DFT results

We ran HSE03 on B5P2AsBiSb [#1] and found that its computed energy gap is 1.3 eV. We ran r²SCAN on Ta2NbW3Al2 [C2] and found that its computed energy gap is 0.0 eV. We ran HISS on TiNb2Mo2Co [#139] and found that its computed energy gap is 0.0 eV. We ran r2SCAN+D3(BJ) on a 2D sheet of HfTaS2Se2 [#8] (N = 2 layers) and found that its computed energy gap is 0.0 eV.